DFT results

## AlP (F-43m) with Se on 6.25% of the P sites (1.5×10²¹ cm⁻³), periodic array of neutral dopants, at the undoped r2SCAN lattice, no spin-orbit coupling
HSE06 on r²SCAN geometries results
remark: not checked against measurements
Fermi level position above the CBM: 0.514 eV